Calculated properties

* Tl$_{3}$Cu$_{2}$ZnF$_{9}$ (space group P$\bar{3}$m1, no. 164): r2SCAN cell volume per atom 14 A^3/atom
* CsCrSnCl$_{6}$ (space group P312, no. 149): r2SCAN+U+rVV10 cell volume per atom 33 A^3/atom
* Fr$_{2}$PtF$_{6}$ (space group P$\bar{3}$m1, no. 164): r2SCAN cell volume per atom 20 A^3/atom
* InSnF$_{5}$ (space group Immm, no. 71): r2SCAN cell volume per atom 18 A^3/atom